First-principles data

ωB97X-D3(BJ) run on gaseous LuH2, name: lutetium dihydride finished: harmonic vibrational wavenumber (mode 1 of 3, in increasing order) = 463 cm^-1, harmonic vibrational wavenumber (mode 2 of 3, in increasing order) = 1492 cm^-1, harmonic vibrational wavenumber (mode 3 of 3, in increasing order) = 1556 cm^-1
r²SCAN run on low-density amorphous structure of InGaZnO4 at 5.24 grams per cubic centimetre, 10 O atoms (those within 4 Å of the defect) at interstitial H (charge -1; as H on metal; nearest metals Zn at 1.7 Å, Zn at 1.8 Å, Zn at 2.9 Å, In at 3.0 Å and Ga at 3.6 Å) (remark: not checked against measurements; a learned potential made the glass; usually not the lowest form at this charge; includes a lasting rearrangement of the glass; without the cell's charged background, about 0.2 eV higher per unit of positive charge) finished: average initial-state O 1s core-level binding energy shift relative to the same atoms in the defect-free structure = -0.16 eV
r2SCAN ΔSCF on r2SCAN+rVV10 geometries run on Al2O3 (amorphous, 7.2 surface OH per nm²), C atom (bonded to 3 H and C; one of 2 alike) of intact adsorbed iPrOH, coverage 0.90 per nm² (remark: not checked against measurements; one small patch, and a learned potential made the glass; the surface is metastable, as it has a lower form) finished: core-level C 1s binding-energy shift (relative to C bonded to 3 H and C in gaseous iPrOH) = 0.14 eV, initial-state part of the C 1s shift (relative to C bonded to 3 H and C in gaseous iPrOH) = 1.03 eV, final-state (screening) part of the C 1s shift (relative to C bonded to 3 H and C in gaseous iPrOH) = -0.89 eV
a mean-field microkinetic model on rev-vdW-DF2 (worse than guessing on published processes) run on thermal ALD of molybdenum films on Mo(110) from Mo(CH2CHCH2)4, with H2O2 as the second reactant, doses: 10 Pa for 2 s then 100 Pa for 10 s, with 5 s purges (remark: this model missed its lab check; the precursor already loosens a ligand as it lands; the model has no sink for the precursor's carbon, so any that stays limits growth; saturation is unsure, as dense layers rebuild the surface; rests on which adsorbates are assumed to crowd each other; the precursor may go on decomposing, so the real window may end far lower; the film may be impure) finished: bottom of the ALD process temperature window, scan of 50–400 °C = 400 °C
PBEsol + a wind-force scattering model run on Al3Pt2 (P-3m1), vacancy-mediated Al self-diffusion jump, 2.87 Å jump with fractional vector 0.33, 0.67, -0.29, from the 2d Al site to an equivalent one (remark: the same calculation in r2SCAN missed its lab check; its sign is often wrong in transition metals) finished: K (= Z*w·ρ, j ∥ jump direction, negative along the electron flow) = -72 uOhm cm
transition-state theory on RPBE with r2SCAN+rVV10's prefactor run on single Co adatom at a close-packed step on vicinal Cu(100) (remark: the same calculation in r2SCAN+rVV10 missed its lab check on barriers) finished: per-path rate constant for hopping along the foot of the step at 25 °C = 5e+06 s⁻¹, per-path rate constant for hopping along the foot of the step at 100 °C = 7.7e+07 s⁻¹, per-path rate constant for hopping along the foot of the step at 250 °C = 1.7e+09 s⁻¹, per-path rate constant for hopping along the foot of the step at 400 °C = 9.6e+09 s⁻¹
r²SCAN run on (La, W) co-doped monoclinic Hf0.5Zr0.5O2 (P21/c) with 12.5% La and 6.25% W on the cation sites, stress-free, one quasi-random Hf13Zr13La4W2O64 cell (remark: the monoclinic phase is strongly distorted; linear only in small fields) finished: mean static dielectric constant at fixed strain = 29.7, smallest principal component of the clamped static dielectric tensor = 19.0, intermediate principal clamped static permittivity ε^S = 30.6, highest principal component of the static clamped-strain permittivity = 39.4
r2SCAN ΔSCF run on alpha-germanium, oxygen in an interstitial position next to a boron substitutional, at the measured lattice, charge -1, atom: Ge with 1 O at 1.79 Å and 3 Ge at 2.43 Å, 1.8 Å from the defect (remark: such values missed their lab check; one k-point can split like atoms by about 0.3 eV) finished: initial-state contribution to the Ge 2p core-level shift relative to the perfect crystal = -0.07 eV, final-state relaxation contribution to the Ge 2p BE shift from the perfect-lattice value = 0.25 eV
r2SCAN+rVV10 run on methyl-terminated OSG (SiCOH) with Me/Si ≈ 0.67 (Si27C18O45H54 cell), reaction Si-CH3 + HCl → Si-Cl + CH4 of one molecule with one Si-CH3 bond, mean over 3 typical bonds (remark: barely checked against measurements; the glass is a bond-switching model; probably about 0.2 eV too low, to judge by coupled cluster on molecules) finished: barrier height ΔE‡ relative to the infinitely separated molecule and glass = 1.62 eV, reaction barrier measured from the molecule's most stable state beside the bond = 1.84 eV
r2SCAN+rVV10 run on amorphous SiC:H dielectric whose H atomic fraction is 42% (represented by Si40C44H60), one CH4 molecule, at one cell's bottleneck, in a ring of 9 Si and 9 C atoms, centred 1.53 Å from the nearest atom of the undisturbed glass, closest contact H to H 1.67 Å, at the transition state (remark: the glass is a bond-switching model) finished: net charge of the molecule from Bader analysis = -0.01 e, longest molecular bond length = 1.091 angstrom, largest single-atom displacement of the glass network = 1.29 angstrom, ΔE_strain of the amorphous host = 1.35 eV
transition-state theory on ωB97M-V//r2SCAN+rVV10 run on methylated a-SiO2 slab modeling SiOCH, bearing 2.8 Si-CH3 groups and 1.4 OH groups per nm², bis(ethylcyclopentadienyl)ruthenium adsorbed on a full inhibitor layer of HCOOH (bound by HCOOH + OH* → CHO2* + H2O; 1.4 per nm²), 1.45 nm² cell, gas at 10 Pa (remark: not checked against measurements; one patch of a glass that a learned potential made; the slab may have a lower form; with estimated vibrations) finished: log10 of the equilibrium site occupancy (fraction of sites) by the intact molecule at 250 °C, neglecting reactions = -7.8
r²SCAN run on a-InGaO (In:Ga = 1:1), O atom (bonded to 2 In and 2 Ga at 1.87 to 2.48 Å), defect-free, quenched sample 1 (remark: such values missed their lab check; a learned potential made the glass) finished: oxygen-17 quadrupolar coupling C_Q = -3.23 MHz, asymmetry ηQ of the quadrupole coupling tensor = 0.78
r2SCAN with semicore states run on amorphous In-Ga-Zn-O (In:Ga:Zn = 1:1:2), Ga atom (bonded to 4 O at 1.81 to 1.87 Å), defect-free, quenched sample 1 (remark: such values missed their lab check; a learned potential made the glass) finished: NQCC C_Q for Ga-71 = -10.7 MHz
HSE06 on r2SCAN geometries run on amorphous In-Ga-Zn-O (In:Ga:Zn = 2:3:1), Ga atom (bonded to 4 O; 3.72 Å from the defect) at interstitial H (charge -1; as H on metal; nearest metals Ga at 1.6 Å, Zn at 1.7 Å, Ga at 2.5 Å, Ga at 3.0 Å and In at 3.0 Å) (remark: such values missed their lab check; a learned potential made the glass; usually not the lowest form at this charge; includes a lasting rearrangement of the glass) finished: NQCC C_Q for Ga-71 = 17.5 MHz
LC-ωPBE-D3(BJ)/SMD//B3LYP-D4 run on OH⁻-mediated Si–N bond breaking in the SiF3-NHSiH3 cluster model of silicon nitride in water, 3 further explicit waters, etchant at 1 mol/L, associative path (remark: this method missed its lab check) finished: ΔG‡ of TS4 (Si–N bond scission) measured from the separated reactants at 25 °C = -37.7 kJ/mol, G_rel of the product complex (25 °C, reference: infinitely separated reactants) = -90.7 kJ/mol
HSE run on Pca2₁ HfO2 with Y on 12.5% and Ta on 12.5% of the cation sites, stress-free, one quasi-random Hf24Y4Ta4O64 cell, single domain, axis 1 the long one and 3 along the polarization as counted from fluorite (remark: not checked against measurements) finished: stiffness coefficient C11 = 328 GPa, stiffness coefficient C22 = 399 GPa, stiffness coefficient C33 = 389 GPa, stiffness coefficient C23 = 127 GPa, stiffness coefficient C13 = 92 GPa, stiffness coefficient C12 = 126 GPa
ωB97X-D3(BJ) run on the gas-phase reaction CoCp(CO)2 + SiCl(OSiH3)3 → CoCl(CO)2 + Si(OSiH3)3(cyclo[CHCHCHCHCH]), second reactant: a molecular model of a chloride; surface modeled: silica finished: activation entropy at 298 K and 1 bar relative to the separated reactants on the singlet surface = -255.9 J/(mol K), ZPE(TS) − ΣZPE(isolated reactants) for the singlet path = 3.9 kJ/mol
PBE0-D3(BJ)//ωB97X-D3(BJ) run on gas-phase DEA reaction ZrCl2I + e⁻ → ZrCl2 + I⁻ (remark: not checked against measurements) finished: Eth (thermochemical, 0 K) = 0.80 eV
HSE run on 3C-carborundum, silicon–carbon divacancy, 3C polytype, charge +1, spin 3/2, about C3v symmetry, nucleus: Si with 4 C at 1.84 to 1.89 Å, 1.84 Å from the atom with the most spin, mean of 6 alike (remark: a state with opposed spins is lower; not HSE06's ground state; the isotropic part lacks core polarization) finished: isotropic hyperfine constant a(²⁹Si) = 10.9 MHz, ²⁹Si dipolar hyperfine coupling T (A∥ = a_iso + 2T) = 0.21 MHz
ωB97M(2)//PBE0-D3(BJ) run on gas-phase reaction SiMe3(OMe) + NH3 → SiMe3(NH2) + MeOH (remark: not checked against measurements; the barrier from the reactants' complex may be much higher) finished: one-step activation enthalpy at 298 K relative to the separated reactants = 146.1 kJ/mol
r²SCAN run on Ca-Si co-doped wurtzite AlN with 16.7% Ca and 16.7% Si on the cation sites, (0001) film at -2% biaxial strain, one quasi-random Al32Ca8Si8N48 cell (remark: not checked against measurements) finished: cell parameter a = 3.122 angstrom, c = 5.154 angstrom
r²SCAN run on amorphous Ga2O3, Ga atom (bonded to 5 O at 1.88 to 2.06 Å), defect-free, quenched sample 4 (remark: such values missed their lab check; a learned potential made the glass) finished: NQCC C_Q for Ga-71 = 17.1 MHz, asymmetry ηQ of the quadrupole coupling tensor = 0.79
PBE0-D3(BJ)//ωB97X-D3(BJ) run on gaseous Mo(CO)(CNMe), name: carbonyl(methyl isocyanide)molybdenum (remark: a ground state's spin is unsure) finished: vertical ionization energy = 6.53 eV
HSE06 on r2SCAN geometries run on AlN (aluminium nitride) (P63mc), wurtzite structure, in biaxial tension in (10-10), equal strains in the plane, free along its normal (remark: on a coarse k-mesh that may miss the band edges) finished: band gap at the r2SCAN maximum stress = 2.60 eV